Ir₂ZnGa₂ [P4/mbm]
functional: DFT-r2SCAN
minimum Ir–Ga interatomic distance: 2.50 Å
minimum Ir–Zn interatomic distance: 2.69 Å

Sr₂PdF₆ [Cmce]
functional: r2SCAN shifted to the HSE06 gap
long-wavelength refractive index: 1.54
electronic contribution to the dielectric constant: 2.38
optical constant n at 589 nm: 1.56
long-wavelength birefringence: 0.037
refractive-index anisotropy at 589 nm: 0.040
V-number: 63

Ca₃PtCu₃ [C2/m]
functional: DFT-r2SCAN
density of states at the Fermi level with spin-orbit coupling: 0.33 per eV per atom
cohesive energy with SOC: 3.62 eV/atom

LaHf2F11 [Ibam]
functional: DFT-r2SCAN
cohesive energy with SOC: 6.01 eV/atom

Lu(NH3)Br3 [P-1]
functional: r2SCAN+rVV10
number of electrons in occupied 1s states per H atom: 0.4
band center ε_1s − E_VBM of occupied H states: -6.29 eV
number of electrons in occupied 4p states per Br atom: 5.4
band center ε_4p − E_VBM of occupied Br states: -1.34 eV

zirconium monochloride (ZrCl) [P3̄m1]
functional: r2SCAN+rVV10
position of the reflectivity dip: 700 nm
reflectance R(λ_dip): 37 %

Pd₄Sn [Fdd2]
functional: DFT-r2SCAN
atomic volume: 16.0 A^3/atom

Cm(H₂PO₂)₃·H₂O [P1̄]
functional: r2SCAN+rVV10
calculated direct band gap: 5.11 eV